formula	case	method	remark	vertical rise Δz of Cu at 13.99 fs [angstrom]	vertical rise Δz of Cu at 25.69 fs [angstrom]	vertical rise Δz of Cu at 40.74 fs [angstrom]	vertical rise Δz of Cu at 57.29 fs [angstrom]	vertical rise Δz of Cu at 76.2 fs [angstrom]	vertical rise Δz of Cu at 95.81 fs [angstrom]
(111)-oriented copper with 1.5 × 10¹⁴ fluorine atoms/cm² added to its bare surface	recoil ejection of Cu from the surface, kick along the outward normal to the Cu atom, which has 9 Cu-Cu and 1 Cu-F bonds to the surface and lies 1.40 Å below the highest atom, 0.66 nm² cell at 0 K, one trajectory after a recoil of 5.706 eV	r2SCAN molecular dynamics	may be off, as the trajectory didn't conserve energy well	0.57	1.02	1.54	2.06	2.58	3.03